Relaxed structures from a DFT study of H2 adsorbed on Al-terminated Al3Ti(110) precovered with 11.4 Cl per nm²

They can include metastable forms and reference structures, such as a clean host or a free molecule. Learned potentials proposed many of the starting structures, and made any amorphous part.

A slab (Al66Cl16H2Ti18), relaxed in rev-vdW-DF2 with the first 48 atoms held:
102
Lattice="10.842 0 0 -2.7105 12.9145 0 0 0 25" pbc="T T F"
Al 1.355 2.152 6
Al 4.066 2.152 6
Al 6.776 2.152 6
Al 9.487 2.152 6
Al -1.355 6.457 6
Al 1.355 6.457 6
Al 4.066 6.457 6
Al 6.776 6.457 6
Al -1.355 10.762 6
Al 1.355 10.762 6
Al 4.066 10.762 6
Al 6.776 10.762 6
Al 0 0 7.355
Ti 2.711 0 7.355
Al 5.421 0 7.355
Ti 8.132 0 7.355
Ti 0 4.305 7.355
Al 2.71 4.305 7.355
Ti 5.421 4.305 7.355
Al 8.132 4.305 7.355
Al 0 8.61 7.355
Ti 2.711 8.61 7.355
Al 5.421 8.61 7.355
Ti 8.131 8.61 7.355
Al 1.355 2.152 8.71
Al 4.066 2.152 8.71
Al 6.776 2.152 8.71
Al 9.487 2.152 8.71
Al -1.355 6.457 8.71
Al 1.355 6.457 8.71
Al 4.066 6.457 8.71
Al 6.776 6.457 8.71
Al -1.355 10.762 8.71
Al 1.355 10.762 8.71
Al 4.066 10.762 8.71
Al 6.776 10.762 8.71
Ti 0 0 10.066
Al 2.711 0 10.066
Ti 5.421 0 10.066
Al 8.132 0 10.066
Al 0 4.305 10.066
Ti 2.71 4.305 10.066
Al 5.421 4.305 10.066
Ti 8.132 4.305 10.066
Ti 0 8.61 10.066
Al 2.711 8.61 10.066
Ti 5.421 8.61 10.066
Al 8.131 8.61 10.066
Al 1.37 6.465 11.337
Al 6.767 10.721 11.339
Al 4.031 2.131 11.44
Al -1.348 6.509 11.387
Al 4.068 10.733 11.426
Al -1.354 10.766 11.362
Al 6.757 2.116 11.507
Al 9.496 2.214 11.509
Al 4.056 6.455 11.454
Al 6.779 6.495 11.474
Al 1.318 10.758 11.479
Al 1.35 2.218 11.554
Ti 5.469 4.332 12.748
Ti 2.724 8.626 12.715
Ti 5.406 12.822 12.73
Ti 0.018 4.444 12.761
Al 2.722 4.356 12.765
Al 8.182 4.503 12.826
Al 0.015 8.519 12.784
Ti 8.093 8.643 12.77
Al 5.408 8.72 12.835
Al 8.114 12.761 12.766
Ti -0.007 12.862 12.792
Al 2.672 12.797 12.907
Al 1.384 6.486 14.03
Al -1.292 10.54 14.009
Al 6.793 10.815 14.018
Al 4.201 2.177 14.138
Al 9.352 6.735 14.116
Al 6.937 2.876 14.565
Cl 8.62 1.334 14.723
Al 1.096 3.017 14.676
Al 3.992 7.338 14.738
Cl 1.08 0.741 14.804
Cl 5.328 5.513 14.886
Cl 2.62 10.003 14.88
Al 4.319 11.684 14.877
Al 0.854 11.738 15.138
Al 9.762 4.287 15.351
Al 7.414 8.583 15.647
Cl 2.98 3.139 15.903
Cl 5.651 1.714 15.966
Cl -0.352 9.822 15.997
Cl 2.372 6.57 16.181
Cl 7.382 10.95 16.244
Cl -0.766 6.319 16.322
Cl 7.759 4.062 16.414
Cl 5.119 8.423 16.381
Cl -0.018 3.035 16.895
Cl 4.316 11.87 16.996
Cl 0.843 12.605 17.088
Cl 7.959 8.03 17.659
H 6.062 9.765 19.568
H 5.495 10.235 19.719

A slab (Al66Cl16H2Ti18), relaxed in rev-vdW-DF2 with the first 48 atoms held:
102
Lattice="10.842 0 0 -2.7105 12.9145 0 0 0 25" pbc="T T F"
Al 1.355 2.152 6
Al 4.066 2.152 6
Al 6.776 2.152 6
Al 9.487 2.152 6
Al -1.355 6.457 6
Al 1.355 6.457 6
Al 4.066 6.457 6
Al 6.776 6.457 6
Al -1.355 10.762 6
Al 1.355 10.762 6
Al 4.066 10.762 6
Al 6.776 10.762 6
Al 0 0 7.355
Ti 2.711 0 7.355
Al 5.421 0 7.355
Ti 8.132 0 7.355
Ti 0 4.305 7.355
Al 2.71 4.305 7.355
Ti 5.421 4.305 7.355
Al 8.132 4.305 7.355
Al 0 8.61 7.355
Ti 2.711 8.61 7.355
Al 5.421 8.61 7.355
Ti 8.131 8.61 7.355
Al 1.355 2.152 8.71
Al 4.066 2.152 8.71
Al 6.776 2.152 8.71
Al 9.487 2.152 8.71
Al -1.355 6.457 8.71
Al 1.355 6.457 8.71
Al 4.066 6.457 8.71
Al 6.776 6.457 8.71
Al -1.355 10.762 8.71
Al 1.355 10.762 8.71
Al 4.066 10.762 8.71
Al 6.776 10.762 8.71
Ti 0 0 10.066
Al 2.711 0 10.066
Ti 5.421 0 10.066
Al 8.132 0 10.066
Al 0 4.305 10.066
Ti 2.71 4.305 10.066
Al 5.421 4.305 10.066
Ti 8.132 4.305 10.066
Ti 0 8.61 10.066
Al 2.711 8.61 10.066
Ti 5.421 8.61 10.066
Al 8.131 8.61 10.066
Al 6.789 6.422 11.347
Al 1.372 2.127 11.351
Al 4.07 6.476 11.413
Al 1.354 10.751 11.432
Al 4.071 2.186 11.518
Al 6.768 2.191 11.513
Al 9.509 2.166 11.463
Al -1.355 6.451 11.457
Al 1.384 6.475 11.489
Al -1.357 10.739 11.528
Al 4.058 10.808 11.477
Al 6.748 10.77 11.491
Ti 2.654 -0.001 12.75
Ti -0.011 4.325 12.738
Al 2.69 4.259 12.732
Ti 5.413 4.346 12.745
Al 5.45 8.464 12.739
Ti 8.123 8.528 12.726
Al 5.399 0.048 12.772
Ti 8.138 0.048 12.753
Al -0.017 0.089 12.776
Al 8.154 4.375 12.812
Ti 2.725 8.613 12.783
Al 0.011 8.546 12.889
Al 1.111 2.277 13.933
Al 6.749 6.488 14.047
Al 4.021 6.261 14.191
Al 1.288 10.904 14.158
Al -1.287 11.456 14.623
Al 4.167 11.703 14.749
Cl 4.256 9.442 14.786
Cl 7.699 9.933 14.816
Cl 8.154 1.623 14.901
Al 4.058 3.405 14.907
Al 6.646 3.516 14.936
Cl 0.134 5.795 14.937
Al 9.196 7.387 14.873
Al 1.771 7.62 15.003
Al 6.739 12.125 15.006
Cl 2.889 1.349 15.093
Al 9.762 3.439 15.078
Cl 5.54 6.817 16.011
Cl -0.137 10.157 16.046
Cl 2.39 11.868 16.093
Cl 2.947 4.72 16.278
Cl 8.112 4.46 16.422
Cl -2.322 12.569 16.394
Cl 5.456 2.548 16.66
Cl 0.068 2.843 16.821
Cl 5.474 11.697 16.834
Cl 8.987 7.585 16.995
Cl 1.967 7.901 17.1
H 3.096 0.619 18.541
H 2.62 1.195 18.465

A slab (Al66Cl16H2Ti18), relaxed in rev-vdW-DF2 with the first 48 atoms held:
102
Lattice="10.842 0 0 -2.7105 12.9145 0 0 0 25" pbc="T T F"
Al 1.355 2.152 6
Al 4.066 2.152 6
Al 6.776 2.152 6
Al 9.487 2.152 6
Al -1.355 6.457 6
Al 1.355 6.457 6
Al 4.066 6.457 6
Al 6.776 6.457 6
Al -1.355 10.762 6
Al 1.355 10.762 6
Al 4.066 10.762 6
Al 6.776 10.762 6
Al 0 0 7.355
Ti 2.711 0 7.355
Al 5.421 0 7.355
Ti 8.132 0 7.355
Ti 0 4.305 7.355
Al 2.71 4.305 7.355
Ti 5.421 4.305 7.355
Al 8.132 4.305 7.355
Al 0 8.61 7.355
Ti 2.711 8.61 7.355
Al 5.421 8.61 7.355
Ti 8.131 8.61 7.355
Al 1.355 2.152 8.71
Al 4.066 2.152 8.71
Al 6.776 2.152 8.71
Al 9.487 2.152 8.71
Al -1.355 6.457 8.71
Al 1.355 6.457 8.71
Al 4.066 6.457 8.71
Al 6.776 6.457 8.71
Al -1.355 10.762 8.71
Al 1.355 10.762 8.71
Al 4.066 10.762 8.71
Al 6.776 10.762 8.71
Ti 0 0 10.066
Al 2.711 0 10.066
Ti 5.421 0 10.066
Al 8.132 0 10.066
Al 0 4.305 10.066
Ti 2.71 4.305 10.066
Al 5.421 4.305 10.066
Ti 8.132 4.305 10.066
Ti 0 8.61 10.066
Al 2.711 8.61 10.066
Ti 5.421 8.61 10.066
Al 8.131 8.61 10.066
Al 4.072 6.479 11.323
Al 1.367 2.117 11.375
Al 6.779 6.433 11.37
Al -1.344 6.459 11.424
Al 1.354 10.757 11.415
Al 4.075 2.195 11.52
Al 6.764 2.21 11.536
Al 9.495 2.167 11.459
Al 1.396 6.47 11.487
Al -1.358 10.738 11.532
Al 4.069 10.799 11.476
Al 6.758 10.767 11.496
Ti 2.672 0.001 12.746
Ti -0.014 4.325 12.692
Ti 8.124 8.505 12.726
Al 5.422 0.018 12.759
Ti 8.154 0.028 12.755
Al 0.001 0.113 12.802
Al 2.678 4.224 12.768
Ti 5.376 4.394 12.803
Al 8.111 4.498 12.816
Al 5.434 8.455 12.771
Al -0.004 8.577 12.849
Ti 2.715 8.65 12.761
Al 3.881 6.382 13.924
Al 1.139 2.284 14.05
Al 1.354 10.913 14.138
Al 6.659 6.536 14.187
Al -1.246 11.412 14.593
Al 4.21 11.629 14.727
Cl 8.053 1.591 14.824
Al 9.622 3.375 14.845
Cl 0.228 5.693 14.848
Al 9.265 7.282 14.82
Cl 7.756 9.877 14.822
Cl 4.309 9.374 14.867
Cl 3.018 1.288 15.023
Al 4.02 3.49 15.043
Al 6.626 3.576 14.996
Al 1.642 7.73 14.956
Al 6.791 12.083 15.024
H 3.654 6.543 15.812
H 4.438 6.652 15.868
Cl -0.017 10.152 15.994
Cl 2.469 11.912 16.084
Cl 0.186 2.494 16.322
Cl 6.354 6.941 16.372
Cl 8.302 4.314 16.455
Cl -2.231 12.373 16.456
Cl 2.802 4.364 16.594
Cl 5.539 2.584 16.73
Cl 5.532 11.716 16.847
Cl -1.409 7.499 16.947
Cl 1.991 7.879 17.057

A slab (Al66Cl16H2Ti18), relaxed in rev-vdW-DF2 with the first 48 atoms held:
102
Lattice="10.842 0 0 -2.7105 12.9145 0 0 0 25" pbc="T T F"
Al 1.355 2.152 6
Al 4.066 2.152 6
Al 6.776 2.152 6
Al 9.487 2.152 6
Al -1.355 6.457 6
Al 1.355 6.457 6
Al 4.066 6.457 6
Al 6.776 6.457 6
Al -1.355 10.762 6
Al 1.355 10.762 6
Al 4.066 10.762 6
Al 6.776 10.762 6
Al 0 0 7.355
Ti 2.711 0 7.355
Al 5.421 0 7.355
Ti 8.132 0 7.355
Ti 0 4.305 7.355
Al 2.71 4.305 7.355
Ti 5.421 4.305 7.355
Al 8.132 4.305 7.355
Al 0 8.61 7.355
Ti 2.711 8.61 7.355
Al 5.421 8.61 7.355
Ti 8.131 8.61 7.355
Al 1.355 2.152 8.71
Al 4.066 2.152 8.71
Al 6.776 2.152 8.71
Al 9.487 2.152 8.71
Al -1.355 6.457 8.71
Al 1.355 6.457 8.71
Al 4.066 6.457 8.71
Al 6.776 6.457 8.71
Al -1.355 10.762 8.71
Al 1.355 10.762 8.71
Al 4.066 10.762 8.71
Al 6.776 10.762 8.71
Ti 0 0 10.066
Al 2.711 0 10.066
Ti 5.421 0 10.066
Al 8.132 0 10.066
Al 0 4.305 10.066
Ti 2.71 4.305 10.066
Al 5.421 4.305 10.066
Ti 8.132 4.305 10.066
Ti 0 8.61 10.066
Al 2.711 8.61 10.066
Ti 5.421 8.61 10.066
Al 8.131 8.61 10.066
Al 6.789 6.422 11.347
Al 1.372 2.126 11.35
Al 4.071 6.476 11.417
Al 1.354 10.752 11.432
Al 4.072 2.185 11.518
Al 6.769 2.19 11.513
Al 9.509 2.166 11.463
Al -1.355 6.45 11.457
Al 1.384 6.475 11.488
Al -1.358 10.74 11.528
Al 4.058 10.809 11.476
Al 6.748 10.77 11.492
Ti -0.011 4.325 12.737
Al 2.69 4.256 12.73
Ti 5.415 4.345 12.745
Al 5.451 8.466 12.738
Ti 8.123 8.528 12.726
Ti 2.654 0 12.75
Al 5.399 0.05 12.772
Ti 8.138 0.048 12.754
Al -0.017 0.089 12.777
Al 8.155 4.373 12.811
Ti 2.724 8.613 12.782
Al 0.011 8.548 12.888
Al 1.112 2.277 13.932
Al 6.749 6.488 14.046
Al 4.019 6.251 14.203
Al 1.288 10.906 14.159
Al -1.287 11.46 14.625
Al 4.169 11.698 14.746
Cl 4.256 9.437 14.78
Cl 7.703 9.933 14.814
Cl 8.154 1.621 14.91
Al 4.061 3.399 14.901
Al 6.649 3.518 14.937
Cl 0.134 5.795 14.934
Al 9.196 7.387 14.871
Al 1.768 7.624 15.001
Al 6.738 12.123 15.006
Cl 2.887 1.352 15.104
Al 9.762 3.44 15.076
Cl 5.547 6.823 16.012
Cl -0.136 10.161 16.047
Cl 2.395 11.867 16.093
Cl 2.956 4.739 16.262
Cl 8.114 4.463 16.422
Cl -2.325 12.574 16.397
Cl 5.45 2.557 16.663
Cl 0.081 2.856 16.816
Cl 5.478 11.674 16.828
Cl 8.991 7.586 16.993
Cl 1.967 7.905 17.098
H 8.554 1.868 18.664
H 7.912 1.509 18.818

A slab (Al66Cl16H2Ti18), relaxed in rev-vdW-DF2 with the first 48 atoms held:
102
Lattice="10.842 0 0 -2.7105 12.9145 0 0 0 25" pbc="T T F"
Al 1.355 2.152 6
Al 4.066 2.152 6
Al 6.776 2.152 6
Al 9.487 2.152 6
Al -1.355 6.457 6
Al 1.355 6.457 6
Al 4.066 6.457 6
Al 6.776 6.457 6
Al -1.355 10.762 6
Al 1.355 10.762 6
Al 4.066 10.762 6
Al 6.776 10.762 6
Al 0 0 7.355
Ti 2.711 0 7.355
Al 5.421 0 7.355
Ti 8.132 0 7.355
Ti 0 4.305 7.355
Al 2.71 4.305 7.355
Ti 5.421 4.305 7.355
Al 8.132 4.305 7.355
Al 0 8.61 7.355
Ti 2.711 8.61 7.355
Al 5.421 8.61 7.355
Ti 8.131 8.61 7.355
Al 1.355 2.152 8.71
Al 4.066 2.152 8.71
Al 6.776 2.152 8.71
Al 9.487 2.152 8.71
Al -1.355 6.457 8.71
Al 1.355 6.457 8.71
Al 4.066 6.457 8.71
Al 6.776 6.457 8.71
Al -1.355 10.762 8.71
Al 1.355 10.762 8.71
Al 4.066 10.762 8.71
Al 6.776 10.762 8.71
Ti 0 0 10.066
Al 2.711 0 10.066
Ti 5.421 0 10.066
Al 8.132 0 10.066
Al 0 4.305 10.066
Ti 2.71 4.305 10.066
Al 5.421 4.305 10.066
Ti 8.132 4.305 10.066
Ti 0 8.61 10.066
Al 2.711 8.61 10.066
Ti 5.421 8.61 10.066
Al 8.131 8.61 10.066
Al 1.361 2.117 11.381
Al -1.337 6.447 11.366
Al 6.808 6.436 11.423
Al 4.084 6.482 11.406
Al 1.35 10.758 11.371
Al 4.053 10.789 11.405
Al 4.066 2.17 11.519
Al 6.769 2.159 11.523
Al 9.514 2.154 11.46
Al 1.368 6.472 11.534
Al -1.381 10.739 11.493
Al 6.756 10.745 11.47
Al 2.667 4.224 12.735
Ti 8.12 8.625 12.721
Ti 5.458 12.877 12.74
Ti -0.013 4.315 12.755
Ti 5.412 4.299 12.783
Al 8.143 4.36 12.824
Al 5.432 8.493 12.76
Al -0.027 8.646 12.793
Ti 2.671 8.643 12.782
Al -2.682 12.884 12.779
Ti -0.017 12.868 12.792
Al 2.739 12.912 12.764
Al -1.268 6.56 13.95
Al 1.111 2.21 14.027
Al 1.462 10.884 14.022
Al 3.758 6.455 14.072
Al 6.538 6.345 14.186
Al -1.167 10.819 14.446
Cl 4.34 9.612 14.514
Cl 8.487 1.546 14.636
Al 6.619 3.103 14.826
Al 3.969 3.489 14.878
Al 6.732 11.786 14.915
Cl 2.977 1.24 15.027
Cl 7.536 9.613 14.951
Al 9.775 3.507 15.091
Cl 0.475 5.706 15.207
Al 1.588 8.147 15.224
Al 3.969 12.353 15.176
Cl 8.273 6.774 15.78
Cl 5.128 6.827 15.966
Cl -0.345 9.324 16.156
Cl 2.226 11.275 16.213
Cl -2.163 12.142 16.2
Cl 5.909 1.371 16.323
Cl 0.277 2.507 16.529
Cl 8.022 3.831 16.602
Cl 3.404 4.027 16.862
Cl 5.48 11.787 16.875
Cl 2.291 7.793 17.223
H -0.059 5.978 18.447
H -0.701 5.635 18.637

A slab (Al66Cl16H2Ti18), relaxed in rev-vdW-DF2 with the first 48 atoms held:
102
Lattice="10.842 0 0 -2.7105 12.9145 0 0 0 25" pbc="T T F"
Al 1.355 2.152 6
Al 4.066 2.152 6
Al 6.776 2.152 6
Al 9.487 2.152 6
Al -1.355 6.457 6
Al 1.355 6.457 6
Al 4.066 6.457 6
Al 6.776 6.457 6
Al -1.355 10.762 6
Al 1.355 10.762 6
Al 4.066 10.762 6
Al 6.776 10.762 6
Al 0 0 7.355
Ti 2.711 0 7.355
Al 5.421 0 7.355
Ti 8.132 0 7.355
Ti 0 4.305 7.355
Al 2.71 4.305 7.355
Ti 5.421 4.305 7.355
Al 8.132 4.305 7.355
Al 0 8.61 7.355
Ti 2.711 8.61 7.355
Al 5.421 8.61 7.355
Ti 8.131 8.61 7.355
Al 1.355 2.152 8.71
Al 4.066 2.152 8.71
Al 6.776 2.152 8.71
Al 9.487 2.152 8.71
Al -1.355 6.457 8.71
Al 1.355 6.457 8.71
Al 4.066 6.457 8.71
Al 6.776 6.457 8.71
Al -1.355 10.762 8.71
Al 1.355 10.762 8.71
Al 4.066 10.762 8.71
Al 6.776 10.762 8.71
Ti 0 0 10.066
Al 2.711 0 10.066
Ti 5.421 0 10.066
Al 8.132 0 10.066
Al 0 4.305 10.066
Ti 2.71 4.305 10.066
Al 5.421 4.305 10.066
Ti 8.132 4.305 10.066
Ti 0 8.61 10.066
Al 2.711 8.61 10.066
Ti 5.421 8.61 10.066
Al 8.131 8.61 10.066
Al 4.039 6.441 11.338
Al 1.355 2.119 11.377
Al 6.757 6.491 11.372
Al 1.345 10.717 11.389
Al 9.509 2.121 11.483
Al 4.062 2.184 11.471
Al 6.754 2.19 11.533
Al 1.352 6.455 11.471
Al 9.466 6.471 11.47
Al -1.377 10.755 11.474
Al 4.073 10.775 11.506
Al 6.769 10.804 11.48
Ti -0.023 4.3 12.716
Al 5.372 8.509 12.714
Al 5.392 0.012 12.78
Ti 8.091 0.036 12.78
Al 10.829 0.009 12.842
Al 8.142 4.309 12.76
Al 2.667 4.369 12.768
Ti 5.409 4.392 12.751
Al 0.022 8.48 12.847
Ti 2.701 8.555 12.77
Ti 8.115 8.573 12.761
Ti 2.672 0.041 12.852
Al 1.121 2.267 14.026
Al 6.804 6.387 14.043
Al 4.108 6.52 14.013
Al 1.354 10.776 13.996
Al -1.44 10.594 14.2
Cl 6.446 9.387 14.68
Al 6.515 11.679 14.842
Cl 7.97 1.606 14.91
Cl 3.223 1.753 14.862
Al 9.685 3.286 14.897
Cl -0.017 5.792 14.912
Al 9.118 7.52 14.93
Al 6.669 3.611 14.974
Al 1.734 7.38 14.998
Cl 3.289 9.866 14.98
Al 4.086 3.874 15.116
Al 3.876 12.171 15.12
H -0.786 12.681 15.185
H -0.136 12.517 15.556
Cl 0.236 10.134 15.875
Cl 5.426 6.723 16.016
Cl 8.307 11.338 16.165
Cl 0.158 1.999 16.26
Cl 8.411 4.335 16.475
Cl 2.565 4.579 16.468
Cl 2.33 12.738 16.528
Cl 5.486 3.145 16.876
Cl 5.33 11.735 16.871
Cl 8.915 7.776 17.033
Cl 1.868 7.682 17.106
